Calculated properties

compound	symmetry	system	theory	result
Si	Fd-3m, #227	periodically ordered alloy containing 1 Ga_Si per 16 Si lattice sites, neutral Si15Ga cell of symmetry F-43m	RPBE	mean lattice constant a (of the host's cell) 5.519 Å
AlN	P63mc, #186	periodically ordered alloy containing 1 Cd_Al per 8 Al lattice sites, wurtzite structure, neutral Al7CdN8 cell of symmetry P3m1	PBEsol	mean lattice constant a (of the host's cell) 3.162 Å; mean lattice constant c (of the host's cell) 5.106 Å